Simulation summary

r2SCAN with semicore states run on amorphous In-Ga oxide (In:Ga = 3:1), O atom (bonded to 4 In at 2.06 to 2.32 Å), defect-free, quenched sample 2 (remark: such values missed their lab check; a learned potential made the glass) finished: C_Q (e²qQ/h) of ¹⁷O = 1.70 MHz
r2SCAN molecular dynamics run on (100) surface of TiN, initially bare, with 1.4 oxygen atoms added per square nanometer, recoil ejection of TiO from the surface, kick along the outward normal to the group TiO as a whole, which has 5 Ti-N bonds to the surface and whose Ti lies 1.66 Å below the highest atom, 0.71 nm² cell at 0 K, one trajectory after a recoil of 7.891 eV finished: spin magnetic moment within the atom-centered spheres of the TiO at 10.48 fs into the trajectory = 0.00 μ_B, spin magnetic moment within the atom-centered spheres of the TiO at 22.87 fs into the trajectory = 0.52 μ_B, spin magnetic moment within the atom-centered spheres of the TiO at 38.42 fs into the trajectory = 0.80 μ_B, spin magnetic moment within the atom-centered spheres of the TiO at 58.07 fs into the trajectory = 1.00 μ_B, spin magnetic moment within the atom-centered spheres of the TiO at 86.14 fs into the trajectory = 1.10 μ_B, spin magnetic moment within the atom-centered spheres of the TiO at 119.82 fs into the trajectory = 1.13 μ_B
r2SCAN on HSE06 geometries run on InGaZnO4 (P2/m), vacancy of O next to a vacancy of Zn, Ga and Zn ordered in rows, charge +1, spin 1/2, on the O site with 2 Ga and 2 Zn at a mean 1.99 Å, about C1 symmetry, nucleus: In with 6 O at 2.13 to 2.23 Å, 2.22 Å from the atom with the most spin (remark: the isotropic part lacks core polarization) finished: ¹¹⁵In isotropic hyperfine constant = -162 MHz, anisotropic ¹¹⁵In hyperfine interaction constant b (A∥ = a + 2b) = 1.17 MHz
PBEsol on HSE06 geometries run on monoclinic hafnium oxide, N substitutional on O paired with a Si substitutional on Hf (N_O–Si_Hf), charge +2, spin 1/2, on the O site with 3 Hf at a mean 2.08 Å, about C1 symmetry, nucleus: N with 1 O at 1.36 Å, 1 Si at 1.82 Å and 1 Hf at 2.22 Å, part of the defect and with the most spin (remark: the sign means little, as η is near 1) finished: quadrupolar coupling constant CQ for nitrogen-14 = -4.72 MHz
LAK on r2SCAN geometries run on amorphous In-Ga-O with In:Ga = 1:1, In atom (with a share of the trapped electrons; neighbours O at 2.10, 2.15, 2.19 and 2.30 Å; nearest metal In at 2.91 Å; 2.0 Å from the defect) at an O vacancy holding one H (charge -1; as H on metal; the missing O was bonded to 3 In and 1 Ga; nearest metals In at 2.0 Å, Ga at 2.1 Å, In at 2.2 Å, In at 2.4 Å and Ga at 3.2 Å) (remark: such values missed their lab check, which had only other elements; a learned potential made the glass; it may ionize in a larger cell; metals trap two of the electrons, and in HSE06 such forms are almost never as stable as charge +1) finished: ¹¹⁵In C_Q = 185 MHz, ηQ = 0.81
ωB97M-V//ωB97X-D3(BJ) run on gas-phase reaction IrO2I2⁻ → IrO2I + I⁻ (remark: not checked against measurements) finished: E_diss at 0 K = 1.55 eV
harmonic transition-state theory on optB88-vdW//rev-vdW-DF2 run on reaction CH2CCH2* + O* → CH2CCH* + OH* on the Ru(0001) surface (remark: the same calculation in rev-vdW-DF2 missed its lab check on barriers) finished: log10 of the forward rate constant in s⁻¹ at 200 °C, per site at unit coverages = -1.8, log10 of the forward rate constant in s⁻¹ at 300 °C, per site at unit coverages = 0.8, log10 of the forward rate constant in s⁻¹ at 400 °C, per site at unit coverages = 2.6, 300 °C reverse rate constant per site at unit coverages, log10(k/s⁻¹) = 3.0
PBE0-D3(BJ)//ωB97X-D3(BJ) run on ligand redistribution AlH(CH3)2(g) + Zn(C2H5)2(g) → Al(C2H5)(CH3)2(g) + ZnH(C2H5)(g) (remark: not checked against measurements) finished: H(products) − H(reactants) at 298 K = -19.3 kJ/mol
r2SCAN with half a core hole run on amorphous In-Ga-Zn oxide (In:Ga:Zn = 1:1:2), O atom (neighbours Zn at 1.88 Å (which has 3 O), Zn at 2.09 Å (4 O), In at 2.13 Å (5 O), In at 2.26 Å (6 O); 2.23 Å from the defect) at an O vacancy (charge +2; the missing O was bonded to 1 Ga and 2 Zn; nearest metals Zn at 1.9 Å, Zn at 2.1 Å, Ga at 2.6 Å, Ga at 3.1 Å and Zn at 3.2 Å), 1 eV broadening, energy scale calibrated to ZnO's measured peak (remark: not checked against measurements; a learned potential made the glass) finished: absolute height of the 1st of 2 peaks in the oxygen K-edge absorption spectrum = 1.19 Mb, σ_abs at O K-edge peak 2 of 2 = 0.96 Mb
r2SCAN+rVV10 run on H2 on the (101) face of low-cristobalite SiO2 bearing 4.9 single silanol groups per nm², coverage 0.61 per nm², intact finished: deformation energy of the surface = 0.00 eV, adsorbate deformation energy = 0.00 eV, interaction energy (E_int) of the distorted fragments, adsorbate and surface = -0.07 eV, non-local van der Waals contribution to the adsorption energy = -0.04 eV, adsorption-induced change in zero-point energy = 0.04 eV, largest harmonic wavenumber of the adsorbed species = 4394 cm^-1
LAK on r2SCAN geometries run on GaAs (F-43m) with Ge replacing 3.12% of the As atoms (6.9×10²⁰ cm⁻³), periodic array of neutral dopants, at the undoped r2SCAN lattice, no spin-orbit coupling (remark: the same calculation in HSE06 missed its lab check) finished: computed ΔEg (undoped host, same hole density, jellium background) = 0.000 eV, blue shift of the absorption edge of the undoped host at the same hole concentration in jellium = 0.414 eV, hole optical mass in the jellium-doped pure host at equal carrier density = 0.427 m_e, bare plasma frequency ωp of the pristine host at equal hole density in a uniform neutralising background = 1.49 eV
ωB97M-V//r2SCAN+rVV10 run on EtOH adsorbed on fluorinated bixbyite Y2O3(111), with 3.1 bridging F per nm², coverage 0.52 per nm², intact (remark: not checked against measurements) finished: adsorption energy, negative when adsorption is favourable = -1.26 eV
r2SCAN-D4//PBE0-D3(BJ) run on gas-phase reaction In(iPr-amd) + H2O → In(OH) + HiPr-amd, iPr-amd: N,N'-diisopropylacetamidinato (remark: not checked against measurements) finished: molar enthalpy of reaction, Δ_rH_m, at 298 K = 17.4 kJ/mol
harmonic transition-state theory on RPBE//rev-vdW-DF2 run on CFO* dissociation to CO* + F* at the (0001) surface of cobalt finished: log10(kf/s⁻¹) at 200 °C = 10.2, log10(kf/s⁻¹) at 300 °C = 10.7, log10(kf/s⁻¹) at 400 °C = 11.1, 300 °C reverse rate constant per site at unit coverages, log10(k/s⁻¹) = -1.0
r2SCAN-D4//ωB97X-D3(BJ) run on gas-phase ion-pair formation e⁻ + SnMe2(NH2)2 → SnMe(NH2)2⁺ + CH3⁻ + e⁻ (remark: not checked against measurements) finished: reaction threshold energy from thermochemistry at 0 K = 9.05 eV
RPA@PBEsol//r2SCAN+rVV10 run on SiCl4 adsorbed on bare Ge(100), with buckled dimers (p(2×2)), coverage 0.78 per nm², intact (remark: not checked against measurements; at best metastable, as a reacted form is lower in r2SCAN+rVV10) finished: adsorption energy, negative when adsorption is favourable = -0.36 eV
r2SCAN + harmonic transition-state theory run on O dangling bond (backed by one Ge) near the interface of GeO2 on Ge(001), 5.0 Å into the amorphous GeO2 from interface 2, total charge 0, reaction: O-H + H′2 → O-H′ + HH′ (remark: one path at one site in one model; only H's modes are counted; no tunnelling; not checked against measurements) finished: hydrogen-to-deuterium isotope effect on the forward reaction rate at 125 °C = 2.7, hydrogen-to-deuterium isotope effect on the forward reaction rate at 400 °C = 2.4, kH/kD for the reverse reaction at 125 °C = 2.7, kH/kD for the reverse reaction at 400 °C = 2.4
HSE06 run on 2H-molybdenum ditelluride (No. 194), Sn substitutional on Te (Sn_Te) finished: acceptor ionization energy (0/-) = 0.69 eV, E_CBM - E(0/-) = 0.52 eV
r2SCAN + T-matrix and Boltzmann transport run on wurtzite beryllium oxide, H substitutional on O (H_O), charge -1, H relaxed off the site, like an interstitial beside a vacancy, no free-carrier scattering, 1e20 defects/cm³ (remark: this method missed its lab check on dopants that give free carriers; the defect's scattering is probably a little low) finished: average phonon-defect scattering rate at 3 THz = 2.3 ns⁻¹, average phonon-defect scattering rate at 4 THz = 9.2 ns⁻¹, average phonon-defect scattering rate at 6 THz = 84 ns⁻¹, average phonon-defect scattering rate at 8 THz = 120 ns⁻¹, average phonon-defect scattering rate at 12 THz = 150 ns⁻¹, average phonon-defect scattering rate at 16 THz = 170 ns⁻¹
PBE0-D3(BJ)//ωB97X-D3(BJ) run on SnBr3 + Cl⁻ channel of DEA to gaseous SnClBr3 (remark: not checked against measurements) finished: reaction threshold energy from thermochemistry at 0 K = -0.12 eV
r2SCAN run on sinoite (disilicon dinitride oxide), O-on-N antisite paired with a N vacancy defect (O_N–Vac_N), in its lowest form at each charge (remark: not checked against measurements) finished: lowest eigenvalue of the elastic dipole tensor in charge state 0 (positive for lattice expansion) = -20.5 eV, intermediate principal elastic dipole component, charge 0 (sign convention: positive = expansive) = 0.4 eV, largest principal value of the elastic dipole tensor in charge state 0 (positive for lattice expansion) = 12.5 eV
HSE06 run on near-interface Si dangling bond with two Si and one O back-bonds at SiO2 on Si-strained Si0.75Ge0.25(001), 0.8 Å into the Si0.75Ge0.25 from interface 2 (remark: one site in one model; this method missed its lab check) finished: isotropic HFCC (29Si) of the atom with the largest spin population, charge state 0 = -474.5 MHz
r2SCAN+rVV10 run on freestanding anatase-phase (I41/amd) TiO2 nanosheet with (101) faces and 4 cation layers, 2×1 cell, with 5 H2O taken up on each face per 39 Å² cell (remark: not checked against measurements) finished: mean QTAIM charge of the cations in cation plane 1 from the surface (top and bottom averaged) = 2.34 e, mean QTAIM charge of the cations in cation plane 2 from the surface (top and bottom averaged) = 2.36 e
RPBE run on gold, Co-vacancy complex (Co_Au–Vac_Au), in the lowest form on its migration path (remark: a rival form or path lies close; the same calculation in PBEsol missed its lab check) finished: lowest eigenvalue of the elastic dipole tensor (positive for lattice expansion) = -9.7 eV, middle principal value of the elastic dipole tensor Pij (positive = expands the crystal) = -9.5 eV, elastic dipole tensor, max. principal value (> 0 for expansion) = -9.5 eV
r2SCAN + T-matrix and Boltzmann transport run on monoclinic gallium oxide, B substitutional on Ga (B_Ga), tetrahedral Ga site, neutral, B relaxed off the site, averaged over directions (remark: this method missed its lab check) finished: phononic thermal conductivity at 300 K with 1 × 10¹⁷ defects per cubic centimeter = 18.7 W/m-K, lattice thermal conductivity at 300 K for a defect concentration of 1 × 10¹⁸ cm⁻³ = 18.7 W/m-K, κph (T = 300 K, n_def = 1 × 10¹⁹ cm⁻³) = 18.4 W/m-K, kph (300 K, defect conc. 1e20 cm⁻³) = 16.1 W/m-K, lattice part of the thermal conductivity at 300 K with 1 × 10²¹ defects per cm³ = 9.55 W/m-K
r2SCAN ΔSCF on r2SCAN+rVV10 geometries run on bare Cu(111), C atom (bonded to N and 2 C; C-N 1.37 Å, C-C 1.40 to 1.41 Å) of intact adsorbed benzotriazole, coverage 1.14 per nm² (remark: its lab check passed, but had no case like this) finished: C 1s binding energy (referenced to the Fermi level, calibrated to one measured line) = 285.80 eV
ωB97M-V without VV10//ωB97X-D3(BJ) run on gaseous MnOF2, name: difluorooxomanganese (remark: not checked against measurements) finished: mean electronic polarisability at zero frequency = 4.77 Å3
r2SCAN run on 4H-silicon carbide, Ga substitutional on Si (Ga_Si), 4H polytype, charge -1, on the Si site with 4 C at 1.89 to 1.90 Å finished: average Bader charge of 4 C atoms 2.0 Å from the defect center = -2.56 e, average Bader charge of 11 Si atoms 3.1 Å from the defect center = 2.77 e
r2SCAN-D4//PBE0-D3(BJ) run on the gas-phase reaction ReF3 → ReF2 + F finished: BDE_298 = 455.9 kJ/mol
transition-state theory on r2SCAN+rVV10 run on a-Al2O3 slab with 7.2 surface OH per nm², reaction [C2H3O2]* + WCl5 → Cl* + [C2H3O2]WCl4* at a full inhibitor layer of acetic acid (bound by AcOH + OH* → C2H3O2* + H2O; 5.4 per nm²), 1.11 nm² cell, gas at 10 Pa (remark: not checked against measurements; from a constrained structure, not a true saddle; one patch of a glass that a learned potential made; the reference layer relaxed to a lower form; the slab has a lower form; with estimated vibrations) finished: Arrhenius activation energy Ea with the adsorbed state as initial state, T = 400 °C = 2.42 eV, log10 of the first-order pre-exponential factor for reaction of the adsorbed species in s⁻¹ at 400 °C = 13.2, log10 of the forward rate constant from the adsorbed state (s⁻¹) at 400 °C = -4.9, log₁₀ of the forward reaction rate per surface site (s⁻¹) at 400 °C, back reaction ignored = -9.4
RPBE//rev-vdW-DF2 run on surface reaction CH3NCH_ads → CH3NC_ads + H_ads on CoSi(100), Co/Si termination finished: activation barrier relative to the adsorbed reactant = 0.90 eV
r2SCAN ΔSCF on r2SCAN+rVV10 geometries run on Ir(111) surface with a 1/4 ML (2×2) oxygen overlayer in fcc hollow sites, C atom (in CH3Cl2Si; bonded to 3 H and Si) of reacted SiMeCl3 (split into CH3Cl2Si (on Ir and O) and Cl (on Ir)), coverage 0.98 per nm² (remark: not checked against measurements; other products may be lower) finished: core-level C 1s binding-energy shift (relative to C bonded to 3 H and Si in gaseous SiMeCl3, after adding the adsorbate-free surface's work function) = -1.46 eV, initial-state part of the C 1s shift (relative to C bonded to 3 H and Si in gaseous SiMeCl3, after adding the adsorbate-free surface's work function) = 0.20 eV, final-state (screening) part of the C 1s shift (relative to C bonded to 3 H and Si in gaseous SiMeCl3, after adding the adsorbate-free surface's work function) = -1.66 eV